{"compound": "tetragonal Ba2YCu3O6", "method": "HSE06, on the structure from r2SCAN+U, of the electrons alone, at long wavelengths", "refractive index": 2.137, "birefringence": 0.184}